Simulation summary

When tetragonal LiMnAs (space group P4/nmm) is calculated with r2SCAN and HSE06, the optical permittivity ε_opt is 7.81, the ionic dielectric constant is 3.33, the refr. index is 2.79, the birefringence δ is 0.228, the optical reflectivity at photon energies below E_g is 0.224 and the electronic polarizability is 9.03 Å³ per formula unit.
We ran r2SCAN on triclinic Cu2PO4 (space group P-1) and found that its phonon contribution to the Helmholtz free energy (T = 50 K) is 79 meV atom⁻¹, its phonon contribution to the Helmholtz free energy (T = 100 K) is 77 meV atom⁻¹, its phonon contribution to the Helmholtz free energy (T = 200 K) is 66 meV atom⁻¹, its phonon contribution to the Helmholtz free energy (T = 298 K) is 48 meV atom⁻¹, its phonon contribution to the Helmholtz free energy (T = 600 K) is -40 meV atom⁻¹ and its phonon contribution to the Helmholtz free energy (T = 1000 K) is -209 meV atom⁻¹.
We ran r2SCAN on PbFCl-type samarium oxychloride (evaluated at temperature T = 300 K) and found that its lattice component of thermal conductivity (κ_l) is 5.9 W m⁻¹ K⁻¹, its lattice thermal conductivity κ_l in the absence of isotopic disorder is 6.0 W m⁻¹ K⁻¹, its lattice thermal conductivity at a grain size of 100 nm is 4.6 W m⁻¹ K⁻¹, its lattice contribution to the thermal diffusivity is 2.9 mm²/s, its C_V is 2.02 MJ/(m³ K) and its C_v-weighted anharmonic phonon linewidth as % of frequency is 2.1.
We ran r2SCAN on EuTaO4 (space group C2/c) and found that its r.m.s. amplitude of vibration of oxygen parallel to the a axis at 298 K is 0.079 Å, its RMS atomic displacement (O, b axis, 298 K) is 0.078 Å and its root-mean-square displacement of oxygen along the c axis at 298 K is 0.080 Å.
We ran PBEsol+SOC on tetragonal LaPtAuGa2 (space group P4/nmm) and found that its dimensionless electron–phonon coupling (EPC) strength λ is 0.73, its share of the total EPC constant due to the three lowest-frequency phonon branches is 33 %, its SC transition temperature (Tc) is 2.4 K, its anisotropic superconducting transition temperature is 2.4 K, its McMillan T_c is 2.6 K and its Allen–Dynes T_c is 2.7 K.
When trigonal MnGeTeO6 (space group P312) is calculated with r2SCAN+U and HSE06, the wavenumber of the most intense infrared band is 534 1/cm, the integrated IR intensity (strongest peak) is 2068 km/mol, the total infrared intensity is 5744 km/mol and the highest polar longitudinal optical phonon frequency is 746 1/cm.
We ran r2SCAN+U on Ba3CrZr2O9 (space group C2/m) and found that its highest phonon frequency ω_max is 790 1/cm, its highest zone-center longitudinal optical phonon frequency is 787 1/cm, its arithmetic mean of the phonon frequencies is 299 1/cm, its Θ_D from the first moment of the phonon DOS is 573 K, its largest gap in the phonon spectrum is 102 1/cm and its phonon zero-point energy E_ZP is 55.5 meV atom⁻¹.
When rhombohedral zinc trifluoromethanesulfonate (space group R-3) is calculated with r2SCAN+rVV10 and r2SCAN, the wavenumber of the most intense infrared band is 1219 1/cm, the integrated IR intensity (strongest peak) is 3809 km/mol, the total infrared intensity is 6934 km/mol and the highest polar longitudinal optical phonon frequency is 1311 1/cm.
When Cu3Mo2O9 (space group Pnma) is calculated with r2SCAN, the wavenumber shift per unit pressure of the highest-lying mode is 2.0 cm-1/GPa, the mode Grüneisen parameter γ of the highest optical phonon is 0.09 and the elastic bulk modulus is 47 GPa.
We ran r2SCAN on triclinic Ba(PF6)F (space group P-1) and found that its phonon contribution to the Helmholtz free energy (T = 50 K) is 67 meV atom⁻¹, its phonon contribution to the Helmholtz free energy (T = 100 K) is 64 meV atom⁻¹, its phonon contribution to the Helmholtz free energy (T = 200 K) is 50 meV atom⁻¹, its phonon contribution to the Helmholtz free energy (T = 298 K) is 30 meV atom⁻¹, its phonon contribution to the Helmholtz free energy (T = 600 K) is -69 meV atom⁻¹ and its phonon contribution to the Helmholtz free energy (T = 1000 K) is -255 meV atom⁻¹.
We ran r2SCAN and r2SCAN+rVV10 on γ-SeO2 (space group Pmc21) and found that its ε(0) is 10.
We ran r2SCAN on CaZnGeO4 (space group Cmcm) and found that its highest polar longitudinal optical phonon frequency is 808 1/cm.
We ran HSE06 on orthorhombic CH5MnO4P (space group Pnma) and found that its optical permittivity ε_opt is 2.47, its refr. index is 1.57, its birefringence δ is 0.029, its optical reflectivity at photon energies below E_g is 0.049 and its electronic polarizability is 9.28 Å³ per formula unit.
When orthorhombic BaPdSb2 (space group Cmcm) is calculated with PBEsol+SOC, the superconducting transition temperature for μ* = 0.10 is 0.27 K and the superconducting transition temperature for μ* = 0.16 is 0.00 K.
When AlSbO3 (space group R-3) (at 600 K) is calculated with r2SCAN+rVV10, the wavenumber below which vibrational modes carry 50% of the heat current is 52 1/cm and the wavenumber below which vibrational modes carry 90% of the heat current is 223 1/cm.
We ran r2SCAN+SOC on tetragonal Al2GeS (space group I-42d) and found that its intrinsic carrier concentration n_i at T = 900 K is 1.9e+16 per cm³.